| formula | symmetry | case | theory | remark | result |
|---|---|---|---|---|---|
| Zr5Ti4Ir4 | I4/m | (1 0 1) surface plane, t_film = 7.9 Å | MS1 | - | work function φ 3.6 eV |
| HfPt6Ag | P4/mmm | neutral Ag on the Pt site (next to 2 Ag, 2 Hf and 8 Pt), relative to the pure elements, supercell of 32 atoms | AM05 | doubtful: it includes the strain energy of another functional's geometry | E_form 0.5 eV |
| YAuCuSi2 | - | (100)-oriented film, around 10 angstroms thick, outermost gold swapped out for cadmium | HSE06 | - | work function φ 4.4 eV |
| Fe6Co2N | I4/mmm | (1 0 1) surface plane, t_film = 4.1 Å | r2SCAN | - | magnetic moment 2.4 μ_B/atom |
| PdSe6Br2 | P-1 | Te substituting for Br, 1 in 6 | TM | doubtful: it includes the strain energy of another functional's geometry | energy of substitution 1.0 eV |
| Zn6STe5 | Pm | Al atom occupying a Zn lattice site (site 5 of 6), sublattice concentration 1/12 | r2SCAN | - | energy of substitution 1.3 eV |
| Ca2MgRh3 | - | (10-10)-oriented film, film thickness ~10 Å, plane indexed on the ordered lattice | vdW-DF3-opt1 | - | electronic DOS in a window of about ±0.2 eV centered on the Fermi energy 0.808 states/eV per atom |
| ZrTaRu | I4mm | - | r2SCAN | - | lattice parameter a 3.202 Å; length of lattice vector c 10.35 Å; density 11.68 g/cm³; mean NN distance 2.765 Å; minimum nearest-neighbour distance 2.724 Å |
| epsilon-Ag3Sn | Pmmn | (100) surface, 7.2 Å film | PET-MAD-S 1.6 (machine-learned potential) | - | surface energy σ 0.7 J/m2 |
| W6Mo | C2/m | - | EAM (force field) | - | incompressibility 303 GPa |
| TaW3SSe7 | Pm | neutral missing Se atom (site 1 of 7), relative to the pure elements, supercell of 24 atoms | rVV10 | - | E_form 3.0 eV |
| purple plague (AuAl2) | Fm-3m | Re atom occupying an Au lattice site, sublattice concentration 1/16 | r2SCAN | doubtful | energy of substitution 2.2 eV |